{"formula": "wurtzite zinc sulfide", "case": "neutral zinc-site vacancy (V_{Zn}), biaxially strained by -1% in the (0001) plane, supercell of 36 atoms, zinc-rich", "xc": "revPBE+D3(BJ)", "remark": "doubtful: it includes the strain energy of another functional's geometry", "defect formation energy [eV]": 4.31}
{"formula": "rock-salt PbSe", "sg": "Fm-3m", "case": "neutral H interstitial, 32-atom cell, Se-rich", "xc": "GGA-PBE", "remark": "doubtful", "defect formation energy [eV]": 1.08}
{"formula": "Al₁₂W", "sg": "Im3̄, cubic", "case": "neutral hydrogen at an interstitial site (Hᵢ), Al-rich limit, 26-atom supercell", "xc": "MACE-MPA-0 (machine-learned potential)", "defect formation energy [eV]": 0.25}
{"formula": "AlGa₅As₆", "sg": "Pm, monoclinic", "case": "neutral lithium at an interstitial site (Liᵢ), 24-atom supercell, referenced to the pure elements", "xc": "GGA-PBEsol", "remark": "doubtful", "defect formation energy [eV]": 0.16}
{"formula": "PbGe", "sg": "F4̄3m, cubic", "case": "neutral germanium-site vacancy (V_{Ge}), Pb-rich limit, 32-atom supercell", "xc": "GGA-PBE", "defect formation energy [eV]": 1.18}
{"formula": "Al₂InN₃", "sg": "Cmc2₁, orthorhombic", "case": "neutral nitrogen-site vacancy (V_{N}) (next to 3 Al and 1 In), 24-atom supercell, referenced to the pure elements", "xc": "GGA-PBE", "remark": "doubtful: it includes the strain energy of another functional's geometry", "defect formation energy [eV]": 4.12}
{"formula": "Sn₄Pb₂S₃Se₃", "sg": "Pm, monoclinic", "case": "neutral selenium-site vacancy (V_{Se}) (site 3 of 3), 24-atom supercell, referenced to the pure elements", "xc": "GGA-PBEsol", "defect formation energy [eV]": 2.28}
{"formula": "SnPb₂O₃", "sg": "P2₁/m, monoclinic", "case": "neutral lithium at an interstitial site (Liᵢ), 24-atom supercell, referenced to the pure elements", "xc": "GGA-PBE", "remark": "doubtful: it includes the strain energy of another functional's geometry", "defect formation energy [eV]": 0.20}